Task: estimate the DFT (PBEsol) result for ordered Ga0.5Al0.5As0.5Sb0.5 in R3m.
Answer: elastic constant C13 30.85 GPa, elastic constant C33 121.0 GPa and elastic constant C44 30.09 GPa

Q: What does DFT-LDA give for NiPtTe2 in R3m?
A: The elastic constant C13 is 52.16 GPa, the elastic constant C33 is 74.25 GPa, the elastic constant C44 is 28.27 GPa, the VRH Poisson's ratio is 0.348, the isotropic aggregate V_P is 3.254 km s⁻¹ and the transverse sound velocity v_t of the polycrystalline aggregate is 1.573 km s⁻¹.